{"compound": "Co1 Hf1 Ru1 Zr1(110) slab", "space_group": "F-43m, cubic", "system": "film thickness 6.7 Å", "method": "GGA-PBEsol", "density of electronic states g(E) within roughly 0.2 eV on either side of the Fermi level [states/eV per atom]": 0.721, "spin polarization near E_F [%]": 2.01, "maximum site-projected spin moment [μ_B]": 0.355}
{"compound": "Ca1 Co2 Si2", "system": "(100) slab, ca. 10 Å thick, outermost cobalt exchanged for zinc", "method": "PBEsol+DMFT", "largest local d moment surviving at long times in the paramagnet [μ_B]": 0.179, "max. d-shell μ_inst [μ_B]": 1.353, "m*/m_band": 1.216}
{"compound": "Hf3TiTe8", "space_group": "R-3m", "system": "sheet, 3 layers", "method": "r2SCAN+D3(BJ)", "average nearest-neighbor distance ⟨d_NN⟩ [Å]": 2.834, "separation of the outermost nuclei along the surface normal [Å]": 17.42, "average interlayer spacing [Å]": 6.936}
{"compound": "In4 Mg1 Se8 Sn1", "space_group": "R3m, rhombohedral", "system": "neutral Sn_Se defect (next to 3 In and 1 Mg), 28-atom host supercell, chemical potentials taken from the elemental phases", "method": "r²SCAN", "E_f [eV]": 2.60}
{"compound": "Hf2Se3", "space_group": "P-31c", "method": "GGA-PBEsol", "density of electronic states g(E) within roughly 0.4 eV on either side of the Fermi level [states/eV per atom]": 0.399}
{"compound": "Hf1 K2 Nb1 O6", "space_group": "Fm-3m, cubic", "system": "Ba_K defect, 1 in every 8 substituted", "method": "r2SCAN+SOC", "remark": "doubtful: it includes the strain energy of another functional's geometry", "substitutional energy [eV]": -4.86}
{"compound": "In1 Sb1 Te2", "system": "Se_Te defect (5-fold site) in a sheet, 1 in every 16 substituted", "method": "WC", "remark": "doubtful", "vacuum work function [eV]": 4.04}
{"compound": "La5 N1 S4", "space_group": "I4/mmm, tetragonal", "method": "WC", "calculated VBM–CBM gap [eV]": 0.00}
{"compound": "Hf1 N3 Nb1 Ta1", "space_group": "P3m1, trigonal", "system": "neutral V_Hf defect (site 2 of 2), 48-atom host supercell, chemical potentials taken from the elemental phases", "method": "r²SCAN", "E_f [eV]": 1.32}
{"compound": "UO2F2", "space_group": "R-3m", "system": "sheet, 3 layers", "method": "r2SCAN+rVV10+SOC", "ionization energy [eV]": 9.00}
{"compound": "Al1 As3 In2", "space_group": "Pm, monoclinic", "system": "Fe_Al defect (site 1 of 2), 1 in every 4 substituted", "method": "LAK", "total magnetization of the cell [μ_B]": 5, "maximum site-projected spin moment [μ_B]": 3.709}
{"compound": "Ge2 Mg1 Sc2", "space_group": "P4/mbm, tetragonal", "system": "neutral V_Mg defect, simulation box of 30 atoms", "method": "r2SCAN+SOC", "density of electronic states g(E) within roughly 0.4 eV on either side of the Fermi level [states/eV per atom]": 0.406}
{"compound": "AuSnAs", "space_group": "P3m1", "method": "HSEsol", "density of electronic states g(E) within roughly 0.4 eV on either side of the Fermi level [states/eV per atom]": 0.410}
{"compound": "F4 O2 Rb2 Te1(110) slab", "space_group": "C2/m, monoclinic", "system": "film thickness 10.4 Å", "method": "HSE", "average nearest-neighbor distance ⟨d_NN⟩ [Å]": 2.106, "film thickness measured between the outermost atomic centers [Å]": 8.488, "shortest nearest-neighbor distance [Å]": 1.795}
{"compound": "InAl4As2Sb3", "space_group": "Cm", "system": "(010) surface, 4.3 Å film", "method": "HSE", "calculated direct band gap [eV]": 2.272}
{"compound": "Au6CuSn12", "space_group": "R-3", "system": "(10-11) surface, 7.7 Å film", "method": "r²SCAN", "average nearest-neighbor distance ⟨d_NN⟩ [Å]": 2.677, "film thickness measured between the outermost atomic centers [Å]": 6.370, "shortest nearest-neighbor distance [Å]": 2.542}
{"compound": "O6 Sc1 Sr2 Ti1", "space_group": "Fm-3m, cubic", "method": "r²SCAN", "K_0 [GPa]": 159}
{"compound": "Cu1 F1 H1 O1", "space_group": "P21/c, monoclinic", "system": "Ag_Cu defect, 1 in every 8 substituted", "method": "r2SCAN+D4", "total magnetization of the cell [μ_B]": 0.000, "maximum site-projected spin moment [μ_B]": 0.721}
{"compound": "Pd4Au3Sn2", "space_group": "C2/m", "system": "(010) surface, 4.1 Å film", "method": "HSE", "remark": "doubtful: it includes the strain energy of another functional's geometry", "E_surf [J/m2]": 1.08}
{"compound": "BaLaFeO4", "space_group": "I4mm", "method": "r²SCAN", "average volume per atom [Å³/atom]": 14.7}
{"compound": "Ba1 H4 O3", "space_group": "Pmc21, orthorhombic", "system": "neutral V_H defect (site 3 of 3), simulation box of 32 atoms", "method": "HSE", "calculated largest E_g near the Fermi energy [eV]": 3.145, "calculated gap between the highest occupied and lowest unoccupied levels [eV]": 3.145, "total magnetization of the cell [μ_B]": 1, "maximum site-projected spin moment [μ_B]": 0.333}
{"compound": "HfNb7C6Si2", "space_group": "P3m1", "system": "W substituting for Nb (site 5 of 7), 14.3% W", "method": "DFT-LDA", "density of electronic states g(E) within roughly 0.4 eV on either side of the Fermi level [states/eV per atom]": 0.379}
{"compound": "Ta2MnFe", "space_group": "Fm-3m", "system": "(110) surface, 4.3 Å film", "method": "r2SCAN+SOC", "density of electronic states g(E) within roughly 0.2 eV on either side of the Fermi level [states/eV per atom]": 0.812, "maximum site-projected spin moment [μ_B]": 2.858, "magnitude of the largest atomic orbital magnetic moment [μ_B]": 0.057}
{"compound": "TaNb2Ag6", "space_group": "R-3m", "method": "HSE", "average volume per atom [Å³/atom]": 17.2}